First-principles data

Within r2SCAN+rVV10, Pb2B2O5 (space group #1) is found to have a calculated smallest direct band-gap energy Eg,dir of 3.13 eV.
Within r2SCANh, ordered Ge0.75Si0.25 (space group #115) is found to have a calculated smallest direct band-gap energy Eg,dir of 1.27 eV, a calculated band gap including spin-orbit coupling of 0.91 eV, a density of 4.67 g/cm³ and an energy above the lowest-energy combination of other phases of 7 meV/atom.
Within DFT-HSE06, AgIn2AsTe2 (space group I-4m2) is found to have a calculated smallest direct band-gap energy Eg,dir of 0.52 eV.
Within DFT-HSE06, cesium tetrabromozincate (space group #62) is found to have a calculated smallest direct band-gap energy Eg,dir of 5.12 eV and a calculated band gap including spin-orbit coupling of 5.00 eV.
Within DFT-HSE06, NaAlPH (space group #156) is found to have a calculated smallest direct band-gap energy Eg,dir of 3.86 eV.
CaNb3O6 (space group #71) was studied in DFT-HSE06, where its calculated smallest direct band-gap energy Eg,dir equals 0.50 eV and its calculated band gap including spin-orbit coupling equals 0.47 eV.
ZnAlAsS (space group Pca21) was studied in r2SCANh, where its calculated smallest direct band-gap energy Eg,dir equals 3.15 eV, its calculated band gap including spin-orbit coupling equals 3.08 eV, its density equals 3.91 g/cm³ and its energy above the lowest-energy combination of other phases equals 8 meV/atom.
Mg2PN3 (space group Cmc21) was studied in DFT-HSE06, where its calculated smallest direct band-gap energy Eg,dir equals 5.80 eV, its density equals 3.13 g/cm³ and its energy above the lowest-energy combination of other phases equals -243 meV/atom.